Calculated properties

| Formula | Symmetry | System | Theory | Minimum optical phonon frequency ω_min at the Γ point (imaginary modes negative) [1/cm] |
|---|---|---|---|---|
| Ag3In | Pm-3m | on the lattice of Mg3In | PET-MAD-S 1.6 (machine-learned potential) | 50.68 |
| rhombohedral ScAlO3 | R-3c, #167 | - | PBE | -203.7 |